First-principles data

An In atom (bonded to 6 O at 2.05 to 2.37 Å) in amorphous InGaZnO4 (pristine, quenched model 7) was studied in r2SCAN (remark: such values missed their lab check, which had only other elements; a learned potential made the glass), where its QCC C_Q for In-115 equals -212 MHz and its electric field gradient asymmetry parameter equals 0.47.